Computed values

r2SCAN meta-GGA predicts that a Zn atom (bonded to 4 O; 3.95 Å from the defect) at interstitial H (charge -1; as H on metal; nearest metals Zn at 1.6 Å, In at 1.9 Å, Zn at 2.2 Å, Zn at 3.1 Å and In at 3.2 Å) in amorphous oxide of In and Zn in the atomic ratio 1:5 (remark: such values missed their lab check; a learned potential made the glass; usually not the lowest form at this charge; includes a lasting rearrangement of the glass; the sign means little, as η is near 1) has a ⁶⁷Zn quadrupole coupling C_Q (eQV_zz/h) of 22.6 MHz and a ηQ of 0.97.
r2SCAN meta-GGA gives a Zn atom (bonded to 4 O; 2.91 Å from the defect) at an O vacancy (charge +2; the missing O was bonded to 1 In and 3 Zn; nearest metals Zn at 2.1 Å, Zn at 2.3 Å, In at 2.6 Å, Zn at 2.9 Å and Zn at 2.9 Å) in amorphous oxide of In and Zn in the atomic ratio 1:2 (remark: such values missed their lab check; a learned potential made the glass) a ⁶⁷Zn quadrupole coupling C_Q (eQV_zz/h) of 35.6 MHz and a ηQ of 0.01.
r2SCAN meta-GGA predicts that a Zn atom (bonded to 4 O at 1.95 to 1.99 Å) in amorphous oxide of In and Zn in the atomic ratio 1:3 (sample 6, generated by quenching, no defect introduced) (remark: such values missed their lab check; a learned potential made the glass; the sign means little, as η is near 1) has a ⁶⁷Zn quadrupole coupling C_Q (eQV_zz/h) of 11.9 MHz and a ηQ of 0.94.
HSE06 on r²SCAN geometries gives a Zn atom (bonded to 4 O at 1.87 to 2.14 Å) in amorphous oxide of Ga and Zn in the atomic ratio 1:5 (sample 6, generated by quenching, no defect introduced) (remark: such values missed their lab check; a learned potential made the glass) a ⁶⁷Zn quadrupole coupling C_Q (eQV_zz/h) of 35.0 MHz.
LAK on r²SCAN geometries gives a Zn atom (bonded to 3 O; to 4 O without the defect; 2.55 Å from the defect) at an O vacancy holding one H (charge +1; as H on metal; the missing O was bonded to 1 In, 1 Ga and 2 Zn; nearest metals Ga at 1.9 Å, Zn at 2.3 Å, In at 2.5 Å, Zn at 2.6 Å and Ga at 3.2 Å) in amorphous phase of In-Ga-Zn-O with 3:2:1 cation stoichiometry (remark: such values missed their lab check; a learned potential made the glass; includes a lasting rearrangement of the glass) a ⁶⁷Zn quadrupole coupling C_Q (eQV_zz/h) of 55.2 MHz.
r2SCAN meta-GGA predicts that a Zn atom (bonded to 4 O at 1.91 to 2.07 Å) in amorphous InGaZnO4 (cooled at 3 K/ps) (defect-free, quenched sample 6) (remark: such values missed their lab check; a learned potential made the glass) has a ⁶⁷Zn quadrupole coupling C_Q (eQV_zz/h) of -23.9 MHz and a ηQ of 0.46.
LAK on r²SCAN geometries gives a Zn atom (bonded to 4 O; 2.36 Å from the defect) at interstitial H (charge -1; as a hydroxyl; nearest metals Ga at 2.3 Å, Zn at 2.4 Å, In at 2.9 Å, Zn at 3.1 Å and In at 3.3 Å) in amorphous In-Ga-Zn oxide (In:Ga:Zn = 2:1:2) (remark: such values missed their lab check; a learned potential made the glass; the structure isn't a minimum in HSE06; metals trap two of the electrons, and in HSE06 such forms are almost never as stable as charge +1; includes a lasting rearrangement of the glass; the sign means little, as η is near 1) a ⁶⁷Zn quadrupole coupling C_Q (eQV_zz/h) of -10.2 MHz.
LAK on r²SCAN geometries predicts that a Zn atom (bonded to 4 O; 2.61 Å from the defect) at interstitial H (charge -1; as a hydroxyl; nearest metals Zn at 2.3 Å, Zn at 2.5 Å, Zn at 2.6 Å, Zn at 2.6 Å and Ga at 2.8 Å) in amorphous Ga-Zn oxide (Ga:Zn = 1:1) (remark: such values missed their lab check; a learned potential made the glass; metals trap two of the electrons; the sign means little, as η is near 1) has a ⁶⁷Zn quadrupole coupling C_Q (eQV_zz/h) of 26.8 MHz.
r2SCAN meta-GGA gives a Zn atom (bonded to 5 O at 1.96 to 2.28 Å) in amorphous phase of In-Ga-Zn-O with 1:3:6 cation stoichiometry (sample 6, generated by quenching, no defect introduced) (remark: such values missed their lab check; a learned potential made the glass; the sign means little, as η is near 1) a ⁶⁷Zn quadrupole coupling C_Q (eQV_zz/h) of 15.6 MHz and a ηQ of 0.96.
r2SCAN meta-GGA gives a Zn atom (bonded to 4 O; 3.92 Å from the defect) (the higher in coupling of 2 such) at an O vacancy holding one H (charge +1; as H on metal; the missing O was bonded to 1 Ga and 3 Zn; nearest metals Zn at 1.9 Å, Zn at 1.9 Å, Ga at 2.4 Å, Zn at 3.0 Å and Ga at 3.4 Å) in amorphous phase of In-Ga-Zn-O with 1:3:2 cation stoichiometry (remark: such values missed their lab check; a learned potential made the glass) a ⁶⁷Zn quadrupole coupling C_Q (eQV_zz/h) of -12.6 MHz and a ηQ of 0.59.
LAK on r²SCAN geometries gives a Zn atom (bonded to 4 O; 3.97 Å from the defect) at an O vacancy holding two H (charge +2; as one H on metal and a hydroxyl; the missing O was bonded to 2 Ga and 1 Zn; nearest metals Ga at 1.8 Å, Ga at 2.1 Å, Zn at 2.5 Å, Ga at 2.9 Å and Ga at 3.1 Å) in amorphous oxide of Ga and Zn in the atomic ratio 5:1 (remark: such values missed their lab check; a learned potential made the glass; the sign means little, as η is near 1) a ⁶⁷Zn quadrupole coupling C_Q (eQV_zz/h) of -28.3 MHz.
r2SCAN meta-GGA gives a Zn atom (bonded to 4 O; 3.20 Å from the defect) at interstitial H (charge -1; as a hydroxyl; nearest metals Ga at 2.4 Å, Ga at 2.6 Å, Zn at 2.6 Å, Zn at 2.8 Å and Zn at 3.0 Å) in amorphous Ga-Zn oxide (Ga:Zn = 1:2) (remark: such values missed their lab check; a learned potential made the glass; metals trap two of the electrons, and in HSE06 such forms are almost never as stable as charge +1; the sign means little, as η is near 1) a ⁶⁷Zn quadrupole coupling C_Q (eQV_zz/h) of 16.3 MHz and a ηQ of 0.95.
r2SCAN meta-GGA predicts that a Zn atom (bonded to 4 O at 1.92 to 2.03 Å) (the higher in coupling of 2 such) in amorphous phase of In-Ga-Zn-O with 5:1:6 cation stoichiometry (sample 6, generated by quenching, no defect introduced) (remark: such values missed their lab check; a learned potential made the glass) has a ⁶⁷Zn quadrupole coupling C_Q (eQV_zz/h) of 12.4 MHz and a ηQ of 0.81.
r2SCAN meta-GGA predicts that a Zn atom (bonded to 4 O at 1.90 to 2.07 Å) in amorphous phase of In-Ga-Zn-O with 1:1:2 cation stoichiometry (sample 8, generated by quenching, no defect introduced) (remark: such values missed their lab check; a learned potential made the glass) has a ⁶⁷Zn quadrupole coupling C_Q (eQV_zz/h) of 23.5 MHz and a ηQ of 0.81.
r2SCAN meta-GGA predicts that a Zn atom (bonded to 5 O at 2.00 to 2.11 Å) in amorphous oxide of In and Zn in the atomic ratio 2:1 (sample 6, generated by quenching, no defect introduced) (remark: such values missed their lab check; a learned potential made the glass) has a ⁶⁷Zn quadrupole coupling C_Q (eQV_zz/h) of 11.8 MHz and a ηQ of 0.41.
HSE06 on r²SCAN geometries predicts that a Zn atom (bonded to 4 O and 1 H; to 4 O without the defect; 2.16 Å from the defect) at interstitial H (charge -1; as H on metal; nearest metals In at 1.8 Å, Zn at 2.2 Å, In at 2.8 Å, In at 3.2 Å and In at 3.2 Å) in amorphous phase of In-Ga-Zn-O with 10:1:1 cation stoichiometry (remark: such values missed their lab check; a learned potential made the glass; usually not the lowest form at this charge; includes a lasting rearrangement of the glass) has a ⁶⁷Zn quadrupole coupling C_Q (eQV_zz/h) of -18.4 MHz.
r2SCAN meta-GGA predicts that a Zn atom (bonded to 5 O; 3.62 Å from the defect) at interstitial H (charge +1; as a hydroxyl; nearest metals Ga at 2.5 Å, Ga at 2.6 Å, Ga at 2.7 Å, Zn at 2.9 Å and Ga at 2.9 Å) in amorphous oxide of Ga and Zn in the atomic ratio 2:1 (remark: such values missed their lab check; a learned potential made the glass; includes a lasting rearrangement of the glass; the sign means little, as η is near 1) has a ⁶⁷Zn quadrupole coupling C_Q (eQV_zz/h) of -25.2 MHz and a ηQ of 0.99.
HSE06 on r²SCAN geometries predicts that a Zn atom (bonded to 4 O; 3.95 Å from the defect) at an O vacancy with one H 4.2 Å away (charge +1; as H on metal; the missing O was bonded to 3 In and 1 Zn; the metals nearest to the vacant site are In at 2.0 Å, In at 2.3 Å, In at 2.5 Å, Zn at 2.6 Å and Zn at 2.6 Å) in amorphous In-Zn oxide (In:Zn = 1:1) (remark: such values missed their lab check; a learned potential made the glass) has a ⁶⁷Zn quadrupole coupling C_Q (eQV_zz/h) of 33.4 MHz.